Calculated properties

With scalar-relativistic Hartree-Fock, we obtain for a pair of neutral K and Mn atoms in vacuum (CM-frame energies, classical scattering off the repulsive wall of the lowest electronic state found) (remark: not checked against measurements) a momentum-transfer cross section at 100 eV of 3.41 Å², a momentum-transfer cross section at 300 eV of 1.88 Å², a momentum-transfer cross section at 1000 eV of 0.966 Å² and a momentum-transfer cross section at 3000 eV of 0.454 Å².
Calculations on a pair of neutral Kr and Ag atoms in vacuum (CM-frame energies, classical scattering off the repulsive wall of the lowest electronic state found) with scalar-relativistic ωB97M-V (remark: not checked against measurements) yield a momentum-transfer cross section at 100 eV of 4.76 Å², a momentum-transfer cross section at 300 eV of 3.04 Å², a momentum-transfer cross section at 1000 eV of 1.72 Å² and a momentum-transfer cross section at 3000 eV of 0.894 Å².
With scalar-relativistic CCSD(T), we obtain for an isolated pair of neutral S and Se atoms (lowest electronic state found, classical scattering by the repulsive part of the potential, by centre-of-mass energy) (remark: not checked against measurements) a momentum-transfer cross section at 100 eV of 3.68 Å², a momentum-transfer cross section at 300 eV of 2.13 Å² and a momentum-transfer cross section at 1000 eV of 1.06 Å².
Calculations on a pair of neutral Zr and Xe atoms in vacuum (CM-frame energies, classical scattering off the repulsive wall of the lowest electronic state found) with scalar-relativistic ωB97M-V (remark: not checked against measurements) yield a momentum-transfer cross section at 100 eV of 5.99 Å², a momentum-transfer cross section at 300 eV of 3.64 Å², a momentum-transfer cross section at 1000 eV of 1.93 Å² and a momentum-transfer cross section at 3000 eV of 1.03 Å².
Calculations on a pair of neutral C and Pt atoms in vacuum (CM-frame energies, classical scattering off the repulsive wall of the lowest electronic state found) with scalar-relativistic PBE0 (remark: not checked against measurements) yield a momentum-transfer cross section at 100 eV of 2.57 Å², a momentum-transfer cross section at 300 eV of 1.62 Å², a momentum-transfer cross section at 1000 eV of 0.825 Å² and a momentum-transfer cross section at 3000 eV of 0.386 Å².
Calculations on an isolated pair of neutral Li and C atoms (lowest electronic state found, classical scattering by the repulsive part of the potential, by centre-of-mass energy) with scalar-relativistic r2SCAN (remark: not checked against measurements) yield a momentum-transfer cross section at 100 eV of 0.745 Å², a momentum-transfer cross section at 300 eV of 0.322 Å², a momentum-transfer cross section at 1000 eV of 0.101 Å² and a momentum-transfer cross section at 3000 eV of 0.0259 Å².
Calculations on an isolated pair of neutral Ar and Mo atoms (lowest electronic state found, classical scattering by the repulsive part of the potential, by centre-of-mass energy) with scalar-relativistic r2SCAN (remark: not checked against measurements) yield a momentum-transfer cross section at 100 eV of 4.09 Å², a momentum-transfer cross section at 300 eV of 2.45 Å², a momentum-transfer cross section at 1000 eV of 1.26 Å² and a momentum-transfer cross section at 3000 eV of 0.606 Å².
With scalar-relativistic CCSD(T), we obtain for a pair of neutral Ge and La atoms in vacuum (CM-frame energies, classical scattering off the repulsive wall of the lowest electronic state found) (remark: not checked against measurements; less sure, as one determinant describes the pair poorly) a momentum-transfer cross section at 100 eV of 5.10 Å², a momentum-transfer cross section at 300 eV of 3.13 Å², a momentum-transfer cross section at 1000 eV of 1.72 Å² and a momentum-transfer cross section at 3000 eV of 0.904 Å².
With scalar-relativistic LDA, we obtain for a pair of neutral K and Ag atoms in vacuum (CM-frame energies, classical scattering off the repulsive wall of the lowest electronic state found) (remark: not checked against measurements) a momentum-transfer cross section at 100 eV of 4.02 Å², a momentum-transfer cross section at 300 eV of 2.46 Å², a momentum-transfer cross section at 1000 eV of 1.34 Å² and a momentum-transfer cross section at 3000 eV of 0.664 Å².
With scalar-relativistic ωB97M-V, we obtain for a pair of neutral Ar and Kr atoms in vacuum (CM-frame energies, classical scattering off the repulsive wall of the lowest electronic state found) (remark: the same calculation in r2SCAN missed its lab check on noble gases' repulsion below 80 eV) a momentum-transfer cross section at 100 eV of 4.46 Å², a momentum-transfer cross section at 300 eV of 2.50 Å², a momentum-transfer cross section at 1000 eV of 1.17 Å² and a momentum-transfer cross section at 3000 eV of 0.562 Å².
Calculations on a pair of neutral Al and Ar atoms in vacuum (CM-frame energies, classical scattering off the repulsive wall of the lowest electronic state found) with scalar-relativistic CCSD(T) (remark: not checked against measurements) yield a momentum-transfer cross section at 100 eV of 3.28 Å², a momentum-transfer cross section at 300 eV of 1.67 Å² and a momentum-transfer cross section at 1000 eV of 0.737 Å².
With scalar-relativistic LDA, we obtain for an isolated pair of neutral Mg and Mn atoms (lowest electronic state found, classical scattering by the repulsive part of the potential, by centre-of-mass energy) (remark: not checked against measurements) a momentum-transfer cross section at 100 eV of 2.89 Å², a momentum-transfer cross section at 300 eV of 1.62 Å², a momentum-transfer cross section at 1000 eV of 0.739 Å² and a momentum-transfer cross section at 3000 eV of 0.339 Å².
Calculations on a pair of neutral P and Sn atoms in vacuum (CM-frame energies, classical scattering off the repulsive wall of the lowest electronic state found) with scalar-relativistic CCSD(T) (remark: not checked against measurements) yield a momentum-transfer cross section at 100 eV of 4.01 Å², a momentum-transfer cross section at 300 eV of 2.42 Å², a momentum-transfer cross section at 1000 eV of 1.27 Å² and a momentum-transfer cross section at 3000 eV of 0.608 Å².
Calculations on a pair of neutral Ge and Lu atoms in vacuum (CM-frame energies, classical scattering off the repulsive wall of the lowest electronic state found) with scalar-relativistic r2SCAN (remark: not checked against measurements) yield a momentum-transfer cross section at 100 eV of 4.53 Å², a momentum-transfer cross section at 300 eV of 2.89 Å², a momentum-transfer cross section at 1000 eV of 1.64 Å² and a momentum-transfer cross section at 3000 eV of 0.921 Å².
With scalar-relativistic Hartree-Fock, we obtain for an isolated pair of neutral Br and W atoms (lowest electronic state found, classical scattering by the repulsive part of the potential, by centre-of-mass energy) (remark: not checked against measurements) a momentum-transfer cross section at 100 eV of 5.07 Å², a momentum-transfer cross section at 300 eV of 3.19 Å², a momentum-transfer cross section at 1000 eV of 1.77 Å² and a momentum-transfer cross section at 3000 eV of 0.982 Å².
Calculations on a pair of neutral Sb and Xe atoms in vacuum (CM-frame energies, classical scattering off the repulsive wall of the lowest electronic state found) with scalar-relativistic LDA (remark: not checked against measurements) yield a momentum-transfer cross section at 100 eV of 6.14 Å², a momentum-transfer cross section at 300 eV of 3.83 Å², a momentum-transfer cross section at 1000 eV of 2.14 Å² and a momentum-transfer cross section at 3000 eV of 1.14 Å².
Calculations on a pair of neutral Ne and Ir atoms in vacuum (CM-frame energies, classical scattering off the repulsive wall of the lowest electronic state found) with scalar-relativistic ωB97M-V (remark: not checked against measurements) yield a momentum-transfer cross section at 100 eV of 3.38 Å², a momentum-transfer cross section at 300 eV of 2.05 Å², a momentum-transfer cross section at 1000 eV of 1.07 Å² and a momentum-transfer cross section at 3000 eV of 0.532 Å².
Calculations on a pair of neutral B and Re atoms in vacuum (CM-frame energies, classical scattering off the repulsive wall of the lowest electronic state found) with scalar-relativistic ωB97M-V (remark: not checked against measurements) yield a momentum-transfer cross section at 100 eV of 2.52 Å², a momentum-transfer cross section at 300 eV of 1.48 Å², a momentum-transfer cross section at 1000 eV of 0.716 Å² and a momentum-transfer cross section at 3000 eV of 0.327 Å².
Calculations on an isolated pair of neutral Cu and Ag atoms (lowest electronic state found, classical scattering by the repulsive part of the potential, by centre-of-mass energy) with scalar-relativistic LDA (remark: not checked against measurements) yield a momentum-transfer cross section at 100 eV of 4.20 Å², a momentum-transfer cross section at 300 eV of 2.65 Å², a momentum-transfer cross section at 1000 eV of 1.44 Å² and a momentum-transfer cross section at 3000 eV of 0.786 Å².
With scalar-relativistic r2SCAN, we obtain for a pair of neutral Ti and Co atoms in vacuum (CM-frame energies, classical scattering off the repulsive wall of the lowest electronic state found) (remark: not checked against measurements) a momentum-transfer cross section at 100 eV of 2.84 Å², a momentum-transfer cross section at 300 eV of 1.79 Å², a momentum-transfer cross section at 1000 eV of 0.995 Å² and a momentum-transfer cross section at 3000 eV of 0.509 Å².
Calculations on a pair of neutral Br and Xe atoms in vacuum (CM-frame energies, classical scattering off the repulsive wall of the lowest electronic state found) with scalar-relativistic MP2 (remark: not checked against measurements) yield a momentum-transfer cross section at 100 eV of 5.58 Å² and a momentum-transfer cross section at 300 eV of 3.39 Å².
Calculations on a pair of neutral Ni and Y atoms in vacuum (CM-frame energies, classical scattering off the repulsive wall of the lowest electronic state found) with scalar-relativistic LDA (remark: not checked against measurements) yield a momentum-transfer cross section at 100 eV of 3.61 Å², a momentum-transfer cross section at 300 eV of 2.34 Å², a momentum-transfer cross section at 1000 eV of 1.35 Å² and a momentum-transfer cross section at 3000 eV of 0.711 Å².
With scalar-relativistic PBE0, we obtain for an isolated pair of neutral Li and K atoms (lowest electronic state found, classical scattering by the repulsive part of the potential, by centre-of-mass energy) (remark: not checked against measurements) a momentum-transfer cross section at 100 eV of 1.74 Å², a momentum-transfer cross section at 300 eV of 0.759 Å², a momentum-transfer cross section at 1000 eV of 0.283 Å² and a momentum-transfer cross section at 3000 eV of 0.0919 Å².
Calculations on an isolated pair of neutral Ca and Zn atoms (lowest electronic state found, classical scattering by the repulsive part of the potential, by centre-of-mass energy) with scalar-relativistic ωB97M-V (remark: not checked against measurements) yield a momentum-transfer cross section at 100 eV of 3.49 Å², a momentum-transfer cross section at 300 eV of 2.01 Å², a momentum-transfer cross section at 1000 eV of 1.04 Å² and a momentum-transfer cross section at 3000 eV of 0.519 Å².
Calculations on a pair of neutral Pd and Hg atoms in vacuum (CM-frame energies, classical scattering off the repulsive wall of the lowest electronic state found) with scalar-relativistic PBE0 (remark: not checked against measurements) yield a momentum-transfer cross section at 100 eV of 5.65 Å², a momentum-transfer cross section at 300 eV of 3.67 Å², a momentum-transfer cross section at 1000 eV of 2.11 Å² and a momentum-transfer cross section at 3000 eV of 1.19 Å².
Calculations on a pair of neutral Ni and I atoms in vacuum (CM-frame energies, classical scattering off the repulsive wall of the lowest electronic state found) with scalar-relativistic PBE0 (remark: not checked against measurements) yield a momentum-transfer cross section at 100 eV of 4.31 Å², a momentum-transfer cross section at 300 eV of 2.78 Å², a momentum-transfer cross section at 1000 eV of 1.55 Å² and a momentum-transfer cross section at 3000 eV of 0.817 Å².
Calculations on a pair of neutral Ni and Re atoms in vacuum (CM-frame energies, classical scattering off the repulsive wall of the lowest electronic state found) with scalar-relativistic CCSD(T) (remark: not checked against measurements; less sure, as one determinant describes the pair poorly) yield a momentum-transfer cross section at 100 eV of 4.07 Å².
With scalar-relativistic LDA, we obtain for a pair of neutral Te and Cs atoms in vacuum (CM-frame energies, classical scattering off the repulsive wall of the lowest electronic state found) (remark: not checked against measurements) a momentum-transfer cross section at 100 eV of 6.39 Å², a momentum-transfer cross section at 300 eV of 3.95 Å², a momentum-transfer cross section at 1000 eV of 2.17 Å² and a momentum-transfer cross section at 3000 eV of 1.14 Å².
Calculations on an isolated pair of neutral Cr and Y atoms (lowest electronic state found, classical scattering by the repulsive part of the potential, by centre-of-mass energy) with scalar-relativistic CCSD(T) (remark: not checked against measurements; a point of its curve is missing; less sure, as one determinant describes the pair poorly) yield a momentum-transfer cross section at 100 eV of 3.77 Å², a momentum-transfer cross section at 300 eV of 2.39 Å², a momentum-transfer cross section at 1000 eV of 1.32 Å² and a momentum-transfer cross section at 3000 eV of 0.662 Å².
Calculations on a pair of neutral Ni and Hg atoms in vacuum (CM-frame energies, classical scattering off the repulsive wall of the lowest electronic state found) with scalar-relativistic MP2 (remark: not checked against measurements; less sure, as one determinant describes the pair poorly; far from CCSD(T), as second order isn't enough) yield a momentum-transfer cross section at 100 eV of 4.61 Å² and a momentum-transfer cross section at 300 eV of 2.94 Å².
Calculations on a pair of neutral Ru and Re atoms in vacuum (CM-frame energies, classical scattering off the repulsive wall of the lowest electronic state found) with scalar-relativistic ωB97M-V (remark: not checked against measurements) yield a momentum-transfer cross section at 100 eV of 4.72 Å², a momentum-transfer cross section at 300 eV of 3.25 Å², a momentum-transfer cross section at 1000 eV of 1.96 Å² and a momentum-transfer cross section at 3000 eV of 1.11 Å².
With scalar-relativistic LDA, we obtain for a pair of neutral Y and Sb atoms in vacuum (CM-frame energies, classical scattering off the repulsive wall of the lowest electronic state found) (remark: not checked against measurements) a momentum-transfer cross section at 100 eV of 5.46 Å², a momentum-transfer cross section at 300 eV of 3.37 Å², a momentum-transfer cross section at 1000 eV of 1.86 Å² and a momentum-transfer cross section at 3000 eV of 0.989 Å².